Relaxed structures from a DFT study of interstitial N at the Si core of the Frank partial of vacancy type in SiC (P63mc)

They can include metastable forms and reference structures, such as a clean host or a free molecule. Learned potentials proposed many of the starting structures, and made any amorphous part.

The defect in the perfect supercell (C384NSi384, charge +2, net moment 1 μB), relaxed in r2SCAN:
769
Lattice="15.992 -20.1532 0 15.992 20.1532 0 0 0 12.3107" pbc="T T T"
C 17.766 -15.737 0.001
C 10.659 -13.224 -0.001
C 21.322 -13.23 -0.001
C 8.885 -10.702 -0.001
C 14.216 -10.696 -0.001
C 19.547 -10.702 -0.001
Si 10.662 -10.076 -0.001
Si 15.993 -10.072 -0.001
Si 21.324 -10.078 -0.001
C 10.664 -8.188 -0.001
C 15.994 -8.187 -0.001
C 21.324 -8.19 -0.001
Si 12.443 -7.557 -0.001
Si 17.771 -7.556 -0.001
Si 23.1 -7.56 0
C 12.443 -5.663 -0.001
C 17.771 -5.663 -0.001
C 23.101 -5.665 0
Si 15.995 -5.039 -0.001
Si 21.323 -5.041 0
Si 26.65 -5.043 0
C 5.342 -3.173 0.008
C 15.995 -3.151 -0.001
C 21.323 -3.152 0
C 26.654 -3.152 0
Si 14.22 -2.52 -0.001
Si 19.546 -2.521 0
Si 24.871 -2.521 0
C 14.217 -0.626 -0.001
C 19.544 -0.626 0
C 24.866 -0.626 -0.001
Si 15.994 -0.002 -0.001
Si 21.318 -0.002 0
C 15.992 1.886 -0.001
C 21.32 1.886 0
Si 12.443 2.518 -0.001
Si 17.768 2.516 -0.001
Si 23.093 2.518 0
C 7.108 4.411 -0.001
C 12.439 4.412 -0.001
C 17.768 4.411 -0.001
C 23.097 4.413 0
Si 15.992 5.033 -0.001
Si 21.32 5.034 -0.001
Si 26.645 5.043 -0.001
C 10.661 6.924 -0.001
C 15.992 6.923 -0.001
C 21.322 6.923 -0.001
Si 19.545 7.549 -0.001
Si 8.886 7.555 -0.001
Si 14.215 7.551 -0.001
Si 24.873 7.557 -0.001
C 8.885 9.449 -0.001
C 14.216 9.448 0
Si 10.661 10.072 -0.001
C 10.662 11.962 0
C 15.995 11.958 -0.001
Si 12.437 12.588 0
C 12.44 14.488 0
C 17.781 14.481 0.005
C 16.016 16.96 0.01
Si 14.215 17.625 0.008
Si 15.071 -17.585 1.537
C 15.093 -15.712 1.538
Si 13.313 -15.097 1.538
Si 18.656 -15.107 1.537
C 13.322 -13.216 1.538
C 18.657 -13.226 1.538
Si 11.545 -12.589 1.538
Si 16.88 -12.588 1.538
C 11.549 -10.697 1.538
C 16.882 -10.698 1.538
C 22.212 -10.704 1.538
Si 7.999 -10.084 1.538
Si 13.327 -10.073 1.538
Si 18.659 -10.075 1.538
C 8.001 -8.194 1.538
C 13.329 -8.187 1.538
C 18.66 -8.189 1.538
C 23.989 -8.191 1.538
Si 9.78 -7.561 1.538
Si 15.107 -7.556 1.538
Si 20.436 -7.558 1.538
Si 25.764 -7.561 1.539
C 9.781 -5.666 1.538
C 15.107 -5.663 1.538
C 20.436 -5.664 1.538
C 25.767 -5.665 1.539
Si 8.011 -5.049 1.538
Si 13.332 -5.04 1.538
Si 18.659 -5.039 1.538
Si 23.986 -5.042 1.539
N 2.753 -3.296 1.538
C 8.008 -3.159 1.538
C 13.331 -3.152 1.538
C 18.659 -3.152 1.538
C 23.988 -3.152 1.539
C 29.321 -3.149 1.54
Si 6.247 -2.528 1.537
Si 11.558 -2.521 1.538
Si 16.883 -2.52 1.538
Si 22.208 -2.521 1.539
Si 27.531 -2.52 1.539
C 1.384 -1.075 1.539
C 6.245 -0.634 1.536
C 11.555 -0.627 1.538
C 16.881 -0.626 1.538
C 22.207 -0.626 1.539
C 27.519 -0.623 1.539
C 0.378 -0.23 1.541
Si 2.909 0.007 1.527
Si 8.024 -0.002 1.537
Si 13.333 -0.002 1.538
Si 18.656 -0.003 1.538
Si 23.977 -0.001 1.539
Si 29.271 0.013 1.541
C 2.65 1.855 1.534
C 8.001 1.884 1.537
C 13.328 1.886 1.538
C 18.656 1.886 1.538
C 23.983 1.887 1.539
C 29.308 1.896 1.539
Si 4.455 2.523 1.536
Si 9.782 2.519 1.538
Si 15.105 2.517 1.538
Si 20.431 2.517 1.538
Si 25.755 2.522 1.539
C 4.438 4.407 1.537
C 9.774 4.412 1.538
C 15.103 4.411 1.538
C 20.433 4.411 1.538
C 25.762 4.415 1.538
Si 8 5.038 1.538
Si 13.328 5.034 1.538
Si 18.656 5.033 1.538
Si 23.983 5.037 1.538
C 7.996 6.924 1.538
C 13.326 6.923 1.538
C 18.657 6.923 1.538
C 23.987 6.925 1.538
Si 16.88 7.549 1.538
Si 6.221 7.557 1.538
Si 11.55 7.553 1.538
Si 22.21 7.551 1.538
C 11.549 9.448 1.538
C 16.882 9.447 1.538
C 22.213 9.447 1.538
Si 7.996 10.074 1.538
Si 13.325 10.066 1.538
Si 18.66 10.059 1.538
C 13.326 11.957 1.539
C 18.665 11.955 1.538
Si 15.099 12.574 1.539
Si 20.453 12.56 1.538
C 15.103 14.472 1.539
C 20.466 14.46 1.538
Si 18.707 14.995 1.538
Si 13.322 15.104 1.539
Si 16.975 17.347 1.548
C 15.954 -18.176 3.112
Si 17.761 -17.626 3.088
C 17.766 -15.74 3.073
Si 15.986 -15.099 3.08
C 10.659 -13.224 3.077
C 15.992 -13.219 3.078
C 21.322 -13.231 3.076
Si 14.212 -12.586 3.077
Si 19.547 -12.593 3.077
C 8.885 -10.702 3.078
C 14.216 -10.696 3.077
C 19.547 -10.702 3.077
Si 10.662 -10.076 3.077
Si 15.993 -10.072 3.077
Si 21.324 -10.078 3.077
C 10.664 -8.188 3.077
C 15.994 -8.187 3.077
C 21.324 -8.19 3.077
Si 7.119 -7.57 3.078
Si 12.443 -7.557 3.077
Si 17.771 -7.556 3.077
Si 23.1 -7.56 3.077
C 7.12 -5.673 3.078
C 12.443 -5.663 3.077
C 17.771 -5.663 3.077
C 23.101 -5.665 3.078
Si 5.354 -5.067 3.084
Si 10.67 -5.042 3.077
Si 15.995 -5.039 3.077
Si 21.323 -5.041 3.077
Si 26.65 -5.043 3.078
C 5.341 -3.173 3.066
C 10.668 -3.153 3.077
C 15.995 -3.151 3.077
C 21.323 -3.152 3.078
C 26.654 -3.152 3.078
Si 3.599 -2.551 3.101
Si 8.898 -2.523 3.078
Si 14.22 -2.52 3.077
Si 19.546 -2.521 3.077
Si 24.871 -2.521 3.078
C 3.618 -0.659 3.093
C 8.895 -0.629 3.079
C 14.217 -0.626 3.077
C 19.544 -0.626 3.077
C 24.866 -0.626 3.079
C 30.125 -0.628 3.105
Si 5.396 -0.002 3.09
Si 10.674 -0.002 3.078
Si 15.994 -0.002 3.077
Si 21.318 -0.002 3.078
Si 26.631 0.002 3.081
C 5.334 1.88 3.076
C 10.664 1.886 3.077
C 15.992 1.886 3.077
C 21.32 1.886 3.077
C 26.645 1.89 3.079
Si 7.12 2.521 3.076
Si 12.443 2.518 3.077
Si 17.768 2.516 3.077
Si 23.093 2.518 3.078
Si 28.413 2.531 3.083
C 7.107 4.411 3.076
C 12.438 4.412 3.077
C 17.768 4.411 3.077
C 23.097 4.412 3.077
C 28.426 4.422 3.079
Si 5.333 5.038 3.078
Si 10.664 5.036 3.077
Si 15.992 5.033 3.077
Si 21.32 5.034 3.077
Si 26.645 5.043 3.078
C 10.661 6.923 3.077
C 15.992 6.923 3.077
C 21.322 6.923 3.078
Si 19.545 7.549 3.078
Si 8.886 7.555 3.077
Si 14.215 7.551 3.077
Si 24.873 7.557 3.077
C 8.885 9.449 3.077
C 14.216 9.448 3.078
C 19.548 9.446 3.078
Si 10.661 10.071 3.077
Si 15.992 10.063 3.078
Si 21.327 10.062 3.079
C 10.662 11.962 3.078
C 15.994 11.958 3.079
C 21.331 11.954 3.081
Si 12.437 12.588 3.078
Si 17.773 12.568 3.079
C 12.44 14.487 3.078
C 17.78 14.481 3.072
Si 15.981 15.061 3.088
C 16.009 16.957 3.076
Si 14.209 17.623 3.075
Si 31.798 0.141 3.245
C 15.09 -15.705 4.628
Si 13.311 -15.095 4.62
Si 18.658 -15.111 4.615
C 13.321 -13.215 4.617
C 18.657 -13.227 4.615
Si 11.544 -12.588 4.616
Si 16.881 -12.587 4.616
C 11.549 -10.697 4.616
C 16.882 -10.697 4.616
C 22.212 -10.704 4.615
Si 7.999 -10.082 4.617
Si 13.327 -10.073 4.616
Si 18.659 -10.075 4.616
C 8.001 -8.193 4.618
C 13.329 -8.187 4.616
C 18.66 -8.188 4.616
C 23.989 -8.191 4.616
Si 9.779 -7.561 4.617
Si 15.107 -7.555 4.616
Si 20.436 -7.558 4.616
Si 25.764 -7.561 4.617
C 9.779 -5.666 4.616
C 15.107 -5.662 4.616
C 20.436 -5.664 4.616
C 25.767 -5.665 4.617
Si 8.008 -5.047 4.618
Si 13.332 -5.039 4.616
Si 18.659 -5.039 4.616
Si 23.987 -5.042 4.617
C 2.664 -3.155 4.594
C 8.001 -3.157 4.614
C 13.331 -3.151 4.616
C 18.659 -3.152 4.616
C 23.988 -3.152 4.617
C 29.327 -3.156 4.615
Si 6.235 -2.528 4.622
Si 11.557 -2.521 4.616
Si 16.883 -2.52 4.616
Si 22.208 -2.521 4.617
Si 27.535 -2.523 4.618
C 0.868 -0.612 4.595
C 6.241 -0.634 4.626
C 11.555 -0.627 4.617
C 16.881 -0.626 4.616
C 22.206 -0.626 4.617
C 27.511 -0.626 4.627
Si 2.661 0.003 4.61
Si 8.019 -0.002 4.621
Si 13.333 -0.002 4.616
Si 18.656 -0.003 4.616
Si 23.977 -0.001 4.618
C 2.664 1.882 4.61
C 7.999 1.884 4.616
C 13.328 1.886 4.616
C 18.656 1.886 4.616
C 23.982 1.887 4.617
C 29.303 1.898 4.625
Si 4.447 2.52 4.616
Si 9.78 2.519 4.616
Si 15.105 2.517 4.616
Si 20.43 2.517 4.616
Si 25.753 2.523 4.618
C 4.44 4.409 4.614
C 9.773 4.411 4.615
C 15.103 4.411 4.616
C 20.432 4.412 4.616
C 25.761 4.416 4.617
Si 7.999 5.037 4.616
Si 13.328 5.034 4.616
Si 18.656 5.033 4.616
Si 23.982 5.037 4.616
C 7.996 6.923 4.615
C 13.326 6.924 4.616
C 18.657 6.923 4.616
C 23.987 6.925 4.616
Si 16.88 7.55 4.617
Si 6.22 7.556 4.615
Si 11.55 7.553 4.616
Si 22.21 7.552 4.617
C 11.55 9.449 4.616
C 16.882 9.447 4.617
C 22.213 9.447 4.618
Si 7.996 10.074 4.616
Si 13.325 10.068 4.617
Si 18.659 10.063 4.617
C 13.326 11.959 4.617
C 18.661 11.959 4.618
Si 15.101 12.577 4.622
Si 20.44 12.581 4.618
C 15.104 14.475 4.625
C 20.439 14.483 4.615
Si 13.323 15.104 4.619
Si 18.665 15.095 4.62
Si 16.876 17.635 4.607
Si 15.071 -17.576 4.653
Si 29.261 0.009 4.652
C 3.547 -0.628 6.146
C 15.997 17.006 6.15
C 15.984 -18.256 6.157
Si 17.765 -17.627 6.156
C 17.765 -15.738 6.152
Si 15.99 -15.095 6.161
C 10.658 -13.223 6.155
C 15.993 -13.215 6.157
C 21.322 -13.23 6.154
Si 14.213 -12.586 6.155
Si 19.547 -12.594 6.154
C 8.885 -10.702 6.155
C 14.216 -10.696 6.155
C 19.547 -10.702 6.154
Si 10.662 -10.076 6.155
Si 15.994 -10.072 6.154
Si 21.324 -10.078 6.154
C 10.664 -8.188 6.155
C 15.994 -8.186 6.154
C 21.324 -8.19 6.155
Si 7.113 -7.564 6.155
Si 12.442 -7.557 6.155
Si 17.772 -7.556 6.155
Si 23.1 -7.56 6.155
C 7.111 -5.666 6.154
C 12.442 -5.663 6.155
C 17.772 -5.663 6.155
C 23.101 -5.665 6.155
Si 5.339 -5.049 6.157
Si 10.669 -5.041 6.155
Si 15.996 -5.039 6.155
Si 21.323 -5.041 6.155
Si 26.651 -5.043 6.156
C 5.331 -3.156 6.152
C 10.665 -3.153 6.154
C 15.995 -3.151 6.155
C 21.323 -3.152 6.155
C 26.655 -3.153 6.156
Si 3.562 -2.521 6.155
Si 8.894 -2.523 6.156
Si 14.22 -2.52 6.155
Si 19.546 -2.521 6.155
Si 24.872 -2.521 6.156
C 8.893 -0.629 6.157
C 14.218 -0.626 6.154
C 19.543 -0.626 6.155
C 24.864 -0.626 6.159
C 30.198 -0.622 6.159
Si 5.336 -0.001 6.154
Si 10.672 -0.002 6.156
Si 15.995 -0.003 6.154
Si 21.317 -0.003 6.155
Si 26.629 0.002 6.164
Si 31.969 0.011 6.17
C 5.33 1.883 6.153
C 10.663 1.885 6.155
C 15.992 1.886 6.155
C 21.319 1.886 6.155
C 26.641 1.89 6.158
Si 7.113 2.519 6.154
Si 12.442 2.517 6.155
Si 17.768 2.516 6.155
Si 23.091 2.519 6.155
Si 28.409 2.531 6.162
C 7.107 4.41 6.154
C 12.438 4.412 6.155
C 17.768 4.411 6.155
C 23.096 4.413 6.155
C 28.422 4.422 6.157
Si 5.333 5.038 6.154
Si 10.663 5.036 6.155
Si 15.992 5.033 6.155
Si 21.319 5.034 6.155
Si 26.643 5.044 6.156
C 10.661 6.924 6.155
C 15.992 6.923 6.155
C 21.321 6.924 6.155
Si 8.885 7.555 6.155
Si 14.215 7.552 6.155
Si 19.545 7.551 6.155
Si 24.873 7.557 6.155
C 8.885 9.449 6.155
C 14.216 9.449 6.155
C 19.547 9.448 6.156
Si 10.661 10.072 6.155
Si 15.992 10.066 6.156
Si 21.325 10.068 6.156
C 10.662 11.962 6.155
C 15.995 11.959 6.157
C 21.326 11.96 6.156
Si 12.437 12.589 6.156
Si 17.77 12.585 6.156
C 12.44 14.488 6.157
C 17.772 14.488 6.154
Si 15.993 15.109 6.157
Si 14.212 17.633 6.157
Si 15.092 -17.619 7.693
C 15.099 -15.73 7.693
Si 13.319 -15.104 7.693
Si 18.658 -15.11 7.692
C 13.325 -13.22 7.693
C 18.657 -13.226 7.693
Si 11.546 -12.591 7.693
Si 16.883 -12.583 7.693
C 11.551 -10.698 7.693
C 16.883 -10.695 7.693
C 22.212 -10.704 7.693
Si 7.998 -10.081 7.693
Si 13.328 -10.072 7.693
Si 18.66 -10.074 7.693
C 7.999 -8.191 7.693
C 13.329 -8.186 7.693
C 18.66 -8.188 7.693
C 23.989 -8.191 7.694
Si 9.777 -7.559 7.693
Si 15.107 -7.555 7.693
Si 20.436 -7.558 7.694
Si 25.764 -7.561 7.694
C 9.776 -5.664 7.693
C 15.107 -5.662 7.693
C 20.437 -5.664 7.694
C 25.767 -5.665 7.695
Si 8.004 -5.044 7.693
Si 13.332 -5.039 7.693
Si 18.659 -5.039 7.694
Si 23.987 -5.042 7.694
C 2.665 -3.153 7.693
C 7.998 -3.154 7.693
C 13.33 -3.151 7.693
C 18.659 -3.152 7.694
C 23.989 -3.153 7.695
C 29.322 -3.151 7.696
Si 6.226 -2.523 7.692
Si 11.557 -2.521 7.693
Si 16.883 -2.52 7.693
Si 22.208 -2.521 7.694
Si 27.538 -2.52 7.695
C 0.887 -0.623 7.694
C 6.218 -0.629 7.691
C 11.556 -0.627 7.693
C 16.881 -0.626 7.693
C 22.204 -0.627 7.694
C 27.533 -0.624 7.695
Si 2.665 0.003 7.691
Si 8.003 -0.002 7.692
Si 13.333 -0.002 7.693
Si 18.656 -0.003 7.694
Si 23.973 -0.001 7.695
Si 29.302 0.007 7.695
C 2.663 1.887 7.692
C 7.996 1.884 7.692
C 13.328 1.886 7.693
C 18.656 1.886 7.694
C 23.979 1.887 7.694
C 29.31 1.895 7.694
Si 4.444 2.521 7.692
Si 9.778 2.518 7.693
Si 15.105 2.517 7.693
Si 20.43 2.517 7.694
Si 25.749 2.524 7.694
C 4.441 4.411 7.693
C 9.773 4.411 7.693
C 15.103 4.411 7.693
C 20.432 4.411 7.694
C 25.758 4.416 7.694
Si 7.998 5.037 7.693
Si 13.328 5.034 7.693
Si 18.655 5.033 7.694
Si 23.981 5.038 7.694
C 7.996 6.923 7.693
C 13.326 6.924 7.693
C 18.657 6.923 7.694
C 23.985 6.926 7.694
Si 6.22 7.557 7.693
Si 11.55 7.554 7.693
Si 16.88 7.55 7.694
Si 22.209 7.553 7.694
C 11.55 9.45 7.694
C 16.882 9.447 7.694
C 22.212 9.449 7.694
Si 7.996 10.074 7.693
Si 13.327 10.07 7.694
Si 18.658 10.067 7.694
C 13.329 11.963 7.694
C 18.66 11.962 7.694
Si 15.104 12.589 7.694
Si 20.438 12.587 7.693
C 15.108 14.491 7.695
C 20.437 14.486 7.693
Si 13.326 15.11 7.695
Si 18.663 15.106 7.694
Si 16.881 17.633 7.695
Si 15.979 -20.141 9.219
C 15.984 -18.254 9.228
Si 17.765 -17.626 9.227
C 17.765 -15.737 9.232
Si 15.99 -15.093 9.224
C 10.658 -13.223 9.232
C 15.993 -13.214 9.229
C 21.322 -13.229 9.232
Si 14.213 -12.585 9.231
Si 19.547 -12.593 9.232
C 8.885 -10.702 9.232
C 14.216 -10.695 9.232
C 19.547 -10.701 9.232
Si 10.662 -10.076 9.232
Si 15.994 -10.071 9.232
Si 21.324 -10.078 9.232
C 10.664 -8.188 9.231
C 15.994 -8.186 9.232
C 21.324 -8.19 9.232
Si 7.113 -7.564 9.232
Si 12.442 -7.556 9.232
Si 17.772 -7.556 9.232
Si 23.1 -7.56 9.233
C 7.112 -5.666 9.232
C 12.442 -5.663 9.232
C 17.772 -5.663 9.232
C 23.101 -5.665 9.233
Si 5.339 -5.048 9.23
Si 10.669 -5.041 9.231
Si 15.996 -5.039 9.232
Si 21.323 -5.041 9.233
Si 26.651 -5.043 9.233
C 5.332 -3.155 9.234
C 10.665 -3.153 9.232
C 15.995 -3.151 9.232
C 21.323 -3.152 9.233
C 26.656 -3.153 9.234
Si 3.563 -2.521 9.231
Si 8.894 -2.522 9.23
Si 14.22 -2.52 9.232
Si 19.545 -2.521 9.233
Si 24.872 -2.521 9.233
C 3.549 -0.628 9.235
C 8.894 -0.629 9.226
C 14.218 -0.626 9.232
C 19.543 -0.626 9.233
C 24.865 -0.626 9.231
C 30.2 -0.621 9.232
Si 5.338 -0.001 9.229
Si 10.672 -0.002 9.229
Si 15.995 -0.003 9.232
Si 21.316 -0.003 9.233
Si 26.631 0.002 9.226
C 5.331 1.883 9.231
C 10.664 1.885 9.231
C 15.992 1.886 9.232
C 21.318 1.886 9.233
C 26.642 1.89 9.23
Si 7.113 2.519 9.231
Si 12.442 2.517 9.232
Si 17.768 2.516 9.232
Si 23.091 2.519 9.233
Si 28.41 2.531 9.226
C 7.107 4.41 9.232
C 12.438 4.412 9.232
C 17.768 4.411 9.232
C 23.096 4.413 9.233
C 28.422 4.422 9.23
Si 5.333 5.039 9.231
Si 10.663 5.036 9.232
Si 15.992 5.033 9.232
Si 21.319 5.034 9.232
Si 26.643 5.044 9.231
C 10.661 6.924 9.232
C 15.992 6.923 9.232
C 21.321 6.924 9.232
Si 8.885 7.555 9.232
Si 14.215 7.552 9.232
Si 19.545 7.551 9.232
Si 24.873 7.557 9.232
C 8.885 9.45 9.232
C 14.216 9.449 9.232
C 19.547 9.448 9.232
Si 10.661 10.072 9.232
Si 15.992 10.066 9.231
Si 21.325 10.068 9.232
C 10.662 11.962 9.233
C 15.995 11.959 9.231
C 21.326 11.96 9.231
Si 12.437 12.59 9.232
Si 17.77 12.585 9.231
C 12.441 14.488 9.233
C 17.772 14.488 9.234
Si 15.994 15.109 9.233
C 15.998 17.007 9.242
Si 14.213 17.633 9.234
Si 15.071 -17.571 10.731
Si 29.268 0.01 10.741
C 15.09 -15.701 10.756
Si 13.311 -15.093 10.766
Si 18.658 -15.109 10.769
C 13.321 -13.214 10.77
C 18.657 -13.226 10.771
Si 11.544 -12.588 10.771
Si 16.881 -12.587 10.77
C 11.549 -10.697 10.771
C 16.882 -10.697 10.771
C 22.212 -10.704 10.771
Si 7.999 -10.082 10.77
Si 13.327 -10.073 10.771
Si 18.659 -10.074 10.771
C 8.001 -8.193 10.769
C 13.329 -8.187 10.771
C 18.66 -8.188 10.771
C 23.989 -8.191 10.771
Si 9.779 -7.561 10.77
Si 15.107 -7.555 10.771
Si 20.436 -7.558 10.771
Si 25.764 -7.561 10.771
C 9.779 -5.666 10.77
C 15.107 -5.662 10.771
C 20.436 -5.664 10.771
C 25.767 -5.665 10.772
Si 8.008 -5.047 10.768
Si 13.332 -5.039 10.771
Si 18.659 -5.039 10.771
Si 23.987 -5.042 10.772
C 2.665 -3.155 10.793
C 8.002 -3.157 10.772
C 13.331 -3.151 10.771
C 18.659 -3.152 10.771
C 23.988 -3.152 10.772
C 29.331 -3.154 10.777
Si 6.237 -2.527 10.763
Si 11.558 -2.521 10.77
Si 16.883 -2.52 10.771
Si 22.208 -2.521 10.771
Si 27.538 -2.523 10.773
C 0.872 -0.608 10.793
C 6.245 -0.634 10.756
C 11.555 -0.627 10.769
C 16.881 -0.626 10.771
C 22.206 -0.626 10.771
C 27.517 -0.625 10.764
Si 2.666 0.004 10.771
Si 8.021 -0.002 10.763
Si 13.333 -0.002 10.77
Si 18.656 -0.003 10.771
Si 23.977 -0.001 10.771
C 2.665 1.884 10.773
C 8 1.884 10.769
C 13.328 1.886 10.771
C 18.656 1.886 10.771
C 23.982 1.887 10.771
C 29.304 1.899 10.763
Si 4.448 2.521 10.767
Si 9.78 2.519 10.77
Si 15.105 2.517 10.771
Si 20.43 2.517 10.772
Si 25.753 2.523 10.77
C 4.441 4.41 10.771
C 9.773 4.412 10.771
C 15.103 4.411 10.771
C 20.432 4.412 10.771
C 25.76 4.416 10.771
Si 7.999 5.037 10.77
Si 13.328 5.034 10.771
Si 18.656 5.033 10.771
Si 23.982 5.037 10.771
C 7.996 6.924 10.771
C 13.326 6.924 10.771
C 18.657 6.923 10.771
C 23.987 6.925 10.771
Si 16.88 7.55 10.771
Si 6.22 7.557 10.771
Si 11.55 7.554 10.771
Si 22.21 7.552 10.77
C 11.55 9.449 10.771
C 16.882 9.447 10.771
C 22.213 9.447 10.769
Si 7.996 10.074 10.771
Si 13.325 10.068 10.771
Si 18.659 10.063 10.77
C 13.327 11.96 10.772
C 18.661 11.959 10.77
Si 15.102 12.578 10.767
Si 20.44 12.581 10.769
C 15.105 14.476 10.766
C 20.44 14.483 10.771
Si 13.324 15.105 10.771
Si 18.666 15.095 10.767
Si 16.878 17.637 10.785
Si 31.812 0.155 12.145
C 15.954 -18.165 12.27
Si 17.762 -17.622 12.294
Si 15.985 -15.098 12.305
C 15.991 -13.218 12.308
Si 14.212 -12.586 12.309
Si 19.547 -12.593 12.309
Si 7.119 -7.57 12.308
C 7.121 -5.673 12.309
Si 5.354 -5.067 12.303
Si 10.67 -5.042 12.309
C 10.668 -3.154 12.309
Si 3.601 -2.55 12.283
Si 8.899 -2.523 12.308
C 3.628 -0.658 12.282
C 8.895 -0.629 12.306
C 30.139 -0.625 12.292
Si 5.4 -0.002 12.291
Si 10.674 -0.002 12.308
Si 26.632 0.003 12.308
C 5.336 1.88 12.308
C 10.665 1.886 12.309
C 26.645 1.89 12.309
Si 7.121 2.521 12.308
Si 28.413 2.532 12.305
C 28.426 4.422 12.308
Si 5.333 5.038 12.307
Si 10.664 5.036 12.309
C 19.548 9.446 12.309
Si 15.992 10.063 12.309
Si 21.327 10.062 12.308
C 21.331 11.954 12.306
Si 17.773 12.568 12.308
Si 15.984 15.063 12.303
